We ran DFT-PBEsol on SrCuP in F$\bar{4}$3m and found that its volume is 22 Å^3/atom.

When HfV4Se10 in P-3m1 is calculated with r2SCAN+rVV10, the ρ$_{calc}$ is 6.087 g/cc, the average nearest-neighbor distance is 2.533 angstrom, the unit-cell parameter a is 3.502 angstrom, the length of lattice vector c is 30.11 angstrom and the V-site bond length averaged over the 6 nearest neighbours is 2.512 angstrom.

We ran RS-DDH on AlSnTe$_{3}$ in P$\bar{3}$1m (+2% biaxial (0001) strain at constant perpendicular cell length) and found that its calculated minimum direct band gap is 1.082 eV.

When tantalum arsenide (TaAs) in Immm (at the lattice parameters of TaSi) is calculated with DFT (r2SCAN), the electron-phonon coupling constant λ is 1.037 and the electronic mean free path ℓ at 300 K is 2.729 nm.

We ran SOGGA11 on Al4AuCu in I422 (on the lattice of Mg4AuCu) (remark: doubtful) and found that its electronic DOS in a window of about ±0.2 eV centered on the Fermi energy is 0.429 states/eV per atom.

When HgZn$_{2}$Te$_{3}$ in P3m1 is calculated with DFT (r2SCAN), the calculated band gap E$_{g}$ is 0.7 eV.

When silver thiophosphate (Ag$_{3}$PS$_{4}$) in P$\bar{4}$3m is calculated with BLYP, the B$_{0}$ is 40 GPa.

When Hf3PbC in Cmcm is calculated with DFT-PBEsol, the B$_{0}$ is 131 GPa.

When SiGe$_{3}$ in R3m (+3% biaxial (0001) strain at constant perpendicular cell length) is calculated with Tersoff (force field) (remark: without LO-TO splitting), the highest Γ-point phonon frequency is 412 cm^-1.

When Ag3CuIn2 in Pm (+0.75% shear strain between [001] and [010]) is calculated with DFT (LDA), the calculated band gap E$_{g}$ is 0.0 eV.

When YPtP in P$\bar{6}$m2 is calculated with PET-OMAD-S (machine-learned potential), the volume is 19 Å^3/atom.

We ran N12 on CsRb$_{2}$KH$_{4}$ in P4/mmm (-4.5% biaxial (001) strain at constant perpendicular cell length) and found that its strain energy is 13.17 meV/atom and its average in-plane stress (σ$_{xx}$ + σ$_{yy}$)/2 (tensile > 0) is -1.727 GPa.